According to r2SCAN, MgZrAg [P63/mmc] has a lattice constant a of 4.880 Å, a lattice constant c of 5.726 Å, a density of 6.282 g/cm³ and a mean distance to the nearest neighbour of 2.833 Å.
According to r2SCAN, Ge3Si [C2/m] has a lattice constant a of 13.15 Å, a lattice constant b of 3.966 Å, a lattice constant c of 6.868 Å, a density of 4.631 g/cm³, a mean distance to the nearest neighbour of 2.402 Å and a β of the conventional cell of 100.0 °.
At the r2SCAN+D3(BJ) level, HfPt2S3Se3 [P3m1] shows a lattice constant a of 3.637 Å, a lattice constant c of 16.50 Å, a density of 7.918 g/cm³ and a mean distance to the nearest neighbour of 2.497 Å.
According to r2SCAN+rVV10, SnCdTe2 [P3m1] (ε_biax = -1.5% in the (0001) plane) has a lattice constant a of 4.418 Å, a lattice constant c of 17.13 Å, a density of 5.578 g/cm³, a mean distance to the nearest neighbour of 2.825 Å, a shortest distance from Te to its first shell of neighbours of 2.713 Å and a longest distance from Te to its first shell of neighbours of 2.968 Å.
At the HSE06 level, BaLaF5 [C2/c] shows a lattice constant a of 4.536 Å, a lattice constant b of 16.81 Å, a lattice constant c of 6.154 Å, a density of 5.261 g/cm³, a mean distance to the nearest neighbour of 2.459 Å and a β of the conventional cell of 93.12 °.
According to HSE06, B4N2PAs [R3m] (-1.5% [0001] uniaxial strain) has a lattice constant a of 2.961 Å, a lattice constant c of 28.52 Å, a density of 4.075 g/cm³, a mean distance to the nearest neighbour of 1.696 Å, a shortest distance from As to its first shell of neighbours of 1.894 Å and a longest distance from As to its first shell of neighbours of 2.026 Å.
At the r2SCAN+rVV10 level, ZrSnPtS6 [P3m1] shows a lattice constant a of 3.622 Å, a lattice constant c of 17.01 Å, a density of 5.135 g/cm³ and a mean distance to the nearest neighbour of 2.507 Å.
According to r2SCAN, Cu2CdSnSe2Te2 [Fmm2] has a lattice constant a of 8.556 Å, a lattice constant b of 8.588 Å, a lattice constant c of 11.90 Å, a density of 5.857 g/cm³, a mean distance to the nearest neighbour of 2.529 Å and a mean distance from Se to its 4 nearest neighbours of 2.551 Å.
According to rev-vdW-DF2, As2SSe2 [R-3m] (ε_biax = -2.25% in the (0001) plane) has a lattice constant a of 3.667 Å, a lattice constant c of 28.10 Å, a density of 5.172 g/cm³, a mean distance to the nearest neighbour of 2.626 Å, a shortest distance from Se to its first shell of neighbours of 2.608 Å and a longest distance from Se to its first shell of neighbours of 2.608 Å.
According to r2SCAN, ordered Rb0.5K0.5LiSe [P4mm] (ε_biax = +3% in the (110) plane) has a lattice constant a of 4.597 Å, a lattice constant c of 7.626 Å, a density of 3.057 g/cm³, a mean distance to the nearest neighbour of 2.915 Å, a shortest distance from Rb to its first shell of neighbours of 3.421 Å and a longest distance from Rb to its first shell of neighbours of 3.582 Å.
At the r2SCAN level, ScWO4 [Cmmm] shows a lattice constant a of 6.672 Å, a lattice constant b of 6.951 Å, a lattice constant c of 3.022 Å, a density of 6.939 g/cm³ and a mean distance to the nearest neighbour of 1.977 Å.
According to r2SCAN, TiS2 [P42/mnm] (at 4 GPa) has a lattice constant a of 5.783 Å, a lattice constant c of 3.381 Å, a density of 3.289 g/cm³, a mean distance to the nearest neighbour of 2.349 Å, a shortest distance from S to its first shell of neighbours of 2.349 Å and a longest distance from S to its first shell of neighbours of 2.458 Å. In the lab, TiS2 (P-3m1) at ambient pressure shows a density of 3.22 g/cm³ (approximate).
At the r2SCAN level, ordered Mg0.5Cd0.5S0.5Se0.5 [R3m] (ε_biax = -1.5% in the (0001) plane) shows a lattice constant a of 4.102 Å, a lattice constant c of 20.77 Å, a density of 4.078 g/cm³, a mean distance to the nearest neighbour of 2.515 Å, a shortest distance from S to its first shell of neighbours of 2.477 Å and a longest distance from S to its first shell of neighbours of 2.540 Å.
At the r2SCAN level, rock-salt SnSe [Fm-3m] shows a lattice constant a of 6.022 Å, a density of 6.012 g/cm³, a mean distance to the nearest neighbour of 3.011 Å and a mean distance from Sn to its 6 nearest neighbours of 3.011 Å. As measured, SnSe (Fm-3m) has a = 6.02 Å (cF8). As measured, SnSe (Pnma) has a density of 6.179 g/cm³ (273 K).
According to r2SCAN, CoNi3 [R-3m] (ε_biax = +1.6% in the (0001) plane) has a lattice constant a of 2.492 Å, a lattice constant c of 24.06 Å, a density of 9.043 g/cm³, a mean distance to the nearest neighbour of 2.466 Å, a shortest distance from Co to its first shell of neighbours of 2.464 Å and a longest distance from Co to its first shell of neighbours of 2.492 Å.
At the r2SCAN level, ordered Ga0.2Al0.8P0.4As0.6 [I-4m2] (+0.75% [110] uniaxial strain) shows a lattice constant a of 3.965 Å, a lattice constant c of 27.90 Å, a density of 3.517 g/cm³, a mean distance to the nearest neighbour of 2.418 Å, a shortest distance from Ga to its first shell of neighbours of 2.393 Å and a longest distance from Ga to its first shell of neighbours of 2.393 Å.